Calculated properties

Crystal & Space group & System & Method & Remark & Result \\
\hline
interstitial O$_{2}$ molecule in a-InZnO with In:Zn = 2:1 & - & at a site beside a void where it rests at charge 0 as a triplet O2 molecule, with O bonded to Zn at 2.20 Å, and O bonded to Zn at 2.22 Å & DD-PBE0 & a learned potential made the glass; not checked against measurements, and a related check on crystals missed; one site in one model; includes a lasting rearrangement of the glass & transition level below conduction band (0/-1) 1.08 eV; transition level below conduction band (-1/-2) 1.03 eV \\
gas-phase reaction [ZnCl(NH2)]2 → 2 ZnCl(NH2) & - & - & a collision-limit estimate on ωB97M-V//PBE0-D3(BJ) & not checked against measurements & log10 of an upper bound on the high-pressure rate constant in s⁻¹ (200 °C) 1.4; log10 of an upper bound on the high-pressure rate constant in s⁻¹ (300 °C) 4.6; log10 of an upper bound on the high-pressure rate constant in s⁻¹ (400 °C) 6.8 \\
the gas-phase dissociative electron attachment e⁻ + Mo(CO)5(PF3) → Mo(CO)5⁻ + PF3 & - & - & PBE0-D3(BJ)//ωB97X-D3(BJ) & not checked against measurements & thermochemical threshold energy at 0 K -0.35 eV \\
gas-phase dissociation GaH3(thf) → GaH2(thf) + H & - & thf: tetrahydrofuran & ωB97M-V//ωB97X-D3(BJ) & not checked against measurements & bond dissociation energy at 0 K 3.53 eV \\
bare W(110) & - & reaction Hf(NEtMe)4 → C12H31HfN4* + H* (by C-H scission; Hf(NEtMe)4 = tetrakis(ethylmethylamido)hafnium) at a full inhibitor layer of aniline (bound by aniline → C6H6N* + ½ H2; 2.0 per nm²), less one molecule per cell,, 1.48 nm² cell & r2SCAN+rVV10 & an unconfirmed saddle & reacting C-H distance at the transition state 1.47 Å; reacting H-W distance at the transition state 1.81 Å; reacting C-W distance at the transition state 2.42 Å \\
amorphous oxide of In and Ga in the atomic ratio 1:2 & - & O atom (bonded to 3 Ga; 2.87 Å from the defect) (the lower in coupling of 2 such) at an O vacancy (charge 0; the missing O was bonded to 2 In and 1 Ga; nearest metals Ga at 1.6 Å, In at 1.9 Å, In at 2.4 Å, Ga at 3.0 Å and Ga at 3.4 Å) & HSE06 on r2SCAN geometries & such values missed their lab check; a learned potential made the glass & quadrupole coupling C_Q of ¹⁷O 6.44 MHz \\
an extra Rh atom in amorphous Ru50Ta50 & - & relaxed from the largest voids, mean over sites & RPBE on r2SCAN geometries & the same calculation in r2SCAN missed its lab check; a learned potential made the glass; other atoms move most in some hops; single hops understate the barrier to diffusion & barrier of the easiest single hop 0.94 eV \\
GaAs(100)-(2×2), ending in As dimers with one H each & - & band of the As-H stretch of AsH bonded to As and two Ga (4 modes per cell), 1.3 nm² cell & r2SCAN+rVV10 & not checked against measurements & infrared intensity (per cell, field normal to the surface) 48 km/mol \\
borophosphosilicate glass with three B and two P to 14 Si (modelled as Si28B6P4O75) & - & reaction P-O + H2O → P-OH + H-O of one molecule with one P-O bond, at one 1.58 Å bond picked for a low product, with the attacked P bonded to 4 O, and the leaving O to 1 P and 1 Si at an angle of 122° to the bond, in the product & r2SCAN+rVV10 & the glass is a bond-switching model; other bonds change too & Bader charge of the attacked P 3.81 e; Bader charge of the leaving O -1.42 e; Bader charge of the molecule's O -1.43 e; Bader charge of the transferred H 0.64 e \\
gas-phase dissociation ZnEt2(NH3) → ZnEt2 + NH3 & - & - & r2SCAN-D4//ωB97X-D3(BJ) & not checked against measurements & bond dissociation energy at 0 K 0.34 eV \\
one Rh atom on a freestanding ML h-BN membrane with a tetra-vacancy (N site and its three nearest-neighbour sites empty) & - & - & RPBE on r2SCAN+rVV10 geometries & the same calculation in r2SCAN+rVV10 missed its lab check & binding energy (at its deepest site, against the free atom, positive if bound) 5.48 eV; energy relative to an adatom on the pristine sheet (at its deepest site) -4.89 eV \\
Ir & Fm-3m & in biaxial tension in (100), equal strains in the plane, free along its normal & r2SCAN & - & mean in-plane true stress (at 0.8% biaxial strain) 5.27 GPa; mean in-plane true stress (at 2% biaxial strain) 12.5 GPa; mean in-plane true stress (at 4% biaxial strain) 22.4 GPa; mean in-plane true stress (at 6% biaxial strain) 30.0 GPa \\
Hf(NMe2)4 adsorbed on Si0.5Ge0.5(100)-(2×1), with one H on each dimer atom & - & coverage 0.82 per nm², intact & ωB97M-V//r2SCAN+rVV10 & not checked against measurements; one random arrangement of the alloy & adsorption energy (negative if bound) -0.81 eV \\
a-InGaZnO$_{4}$ at a low density of 5.53 g/cm³ & - & O atom (bonded to 2 Ga; 2.83 Å from the defect) at interstitial H (charge -1; as H on metal; nearest metals Ga at 1.5 Å, Ga at 2.5 Å, Ga at 2.6 Å, Zn at 3.2 Å and Ga at 3.4 Å) & r2SCAN & such values missed their lab check; a learned potential made the glass; usually not the lowest form at this charge; includes a lasting rearrangement of the glass & quadrupole coupling C_Q of ¹⁷O -6.71 MHz; field-gradient asymmetry η 0.37 \\
L12 TaIr$_{3}$ & Pm-3m & - & r2SCAN with spin–orbit coupling + Boltzmann transport & the same calculation in r2SCAN missed its lab check & electron mean free path at 295 K, as ρλ over the phonon-limited resistivity 15.6 nm; current-weighted electron mean free path at 295 K 18.0 nm \\
oxidation of the Si–Ge bond in SiGe (modeled as a Si(GeH$_{3}$)(OH)$_{2}$-GeH$_{3}$ cluster) by H$_{2}$O$_{2}$ together with F⁻ in aqueous solution & - & 3 further explicit waters, etchant at 1 mol/L, its parts already together, multistep oxidation & PBE0-D3(BJ)/SMD//B3LYP-D4 & this method missed its lab check; the vibrations don't confirm a saddle & Gibbs energy of the second transition state relative to the separated reactants (Si-Ge breaks, 25 °C) 27.7 kJ/mol \\